First-principles data

According to vdW-DF3-opt1, BeTe [F-43m] (+2.4% biaxial strain in the (110) plane) has an energy relative to the unstrained cell of 10.02 meV/atom and a mean in-plane stress, positive in tension of 3.059 GPa.

At the GGA-PBEsol level, ordered Ga₀.₅Al₀.₅N [R3m, #160] (+0.5% [112̄0] uniaxial strain) shows an energy relative to the unstrained cell of 0.235 meV/atom and a uniaxial stress, positive in tension of 1.455 GPa.

According to r²SCAN, MgO₈P₂Sn [C2/m, #12] (under biaxial strain of -1% in the (100) plane) has an energy relative to the unstrained cell of 1.656 meV/atom and a mean in-plane stress, positive in tension of -2.374 GPa.

At the DFT-LDA level, AlAsInP [Pmm2, #25] (-0.75% [001] uniaxial strain) shows an energy relative to the unstrained cell of 0.266 meV/atom and a uniaxial stress, positive in tension of -0.453 GPa.

According to PET-OMat-S (machine-learned potential), GeRh₄SiTi₂ [Cmmm, #65] (under biaxial strain of -0.75% in the (001) plane) has an energy relative to the unstrained cell of 2.097 meV/atom and a mean in-plane stress, positive in tension of -3.200 GPa.

According to BLYP+U, HfTiN2O [I4mm] (-0.8% biaxial strain in the (110) plane) has an energy relative to the unstrained cell of 2.269 meV/atom and a mean in-plane stress, positive in tension of -2.795 GPa.

According to r²SCAN, Al₃GaInN₅ [R3m, #160] (under biaxial strain of +3% in the (0001) plane) has an energy relative to the unstrained cell of 25.89 meV/atom and a mean in-plane stress, positive in tension of 11.54 GPa.

According to Stillinger-Weber (force field), ordered Cd₀.₇₅Zn₀.₂₅Se [Amm2, #38] (under +2.4% shear between [010] and [100]) has an energy relative to the unstrained cell of 1.211 meV/atom and a shear stress of 0.612 GPa.

At the PET-OMAD-S (machine-learned potential) level, MgZnIn4O8 [F-43m] (-2.25% uniaxial strain along [111], other dimensions held) shows an energy relative to the unstrained cell of 4.845 meV/atom and a uniaxial stress, positive in tension of -5.499 GPa.

According to CHGNet 0.3.0 (machine-learned potential), aluminum arsenate (AlAsO₄) [I4̄, #82] (under biaxial strain of +1% in the (001) plane) has an energy relative to the unstrained cell of 0.301 meV/atom and a mean in-plane stress, positive in tension of 0.319 GPa.

According to GGA-PBEsol, In2Ga3P2As3 [Imm2] (+2% biaxial strain in the (001) plane, other dimensions held) has an energy relative to the unstrained cell of 8.543 meV/atom and a mean in-plane stress, positive in tension of 2.763 GPa.

At the PBEsol+D3(BJ) level, AlInO₃ [R3m, #160] (+1.5% [112̄0] uniaxial strain) shows an energy relative to the unstrained cell of 1.428 meV/atom and a uniaxial stress, positive in tension of 2.759 GPa.

According to N12, HfO₆Sn₂ [P3̄1m, #162] (-1.2% [0001] uniaxial strain) has an energy relative to the unstrained cell of 0.951 meV/atom and a uniaxial stress, positive in tension of -1.892 GPa.

According to GGA-PBEsol, HfSiO4 [I41/amd] (+1% uniaxial strain along [001]) has an energy relative to the unstrained cell of 1.236 meV/atom and a uniaxial stress, positive in tension of 3.860 GPa.

According to CHGNet 0.3.0+D3(BJ) (machine-learned potential), zinc telluride (ZnTe) ([110] axis strained by +2.4%, remaining dimensions unchanged) has an energy relative to the unstrained cell of 2.343 meV/atom and a uniaxial stress, positive in tension of 1.096 GPa.

At the DFT-LDA level, Mo₂SSeTe₂ [R3m, #160] ((0001) biaxial strain, ε∥ = +2.4%, ε⊥ = 0) shows an energy relative to the unstrained cell of 15.99 meV/atom and a mean in-plane stress, positive in tension of 4.817 GPa.

According to r²SCAN, MgTiIrAl [F-43m] (+2.4% biaxial strain in the (001) plane, other dimensions held) has an energy relative to the unstrained cell of 17.16 meV/atom and a mean in-plane stress, positive in tension of 7.471 GPa.

According to r²SCAN, GaInPSb [Pmm2, #25] (+1.5% [100] uniaxial strain) has an energy relative to the unstrained cell of 1.578 meV/atom and a uniaxial stress, positive in tension of 1.236 GPa.

According to MACE-MPA-0 (machine-learned potential), Cd2Zn2S3Te [R3m] (-3% biaxial strain in the (0001) plane) has an energy relative to the unstrained cell of 11.52 meV/atom and a mean in-plane stress, positive in tension of -2.509 GPa.

At the r²SCAN level, Ba₂Lu₂O₅ [P4/mmm, #123] (under biaxial strain of +1.5% in the (001) plane) shows an energy relative to the unstrained cell of 5.817 meV/atom and a mean in-plane stress, positive in tension of 3.576 GPa.

At the r²SCAN level, GaLi₂Te₄Tl [I4̄, #82] (+2% [001] uniaxial strain) shows an energy relative to the unstrained cell of 0.842 meV/atom and a uniaxial stress, positive in tension of 0.432 GPa.

At the SevenNet-0 (machine-learned potential) level, ZrNbN2 [P4/mmm] (+1.12% shear strain between [110] and [001]) shows an energy relative to the unstrained cell of 0.155 meV/atom and a shear stress of 0.379 GPa.

According to r²SCAN, As₃Ga₄InP₂ [R3m, #160] (under biaxial strain of +1.2% in the (0001) plane) has an energy relative to the unstrained cell of 3.356 meV/atom and a mean in-plane stress, positive in tension of 1.922 GPa.

According to r²SCAN, Ga3VO7 [R3m] (+2% biaxial strain in the (11-20) plane) has an energy relative to the unstrained cell of 7.021 meV/atom and a mean in-plane stress, positive in tension of 4.757 GPa.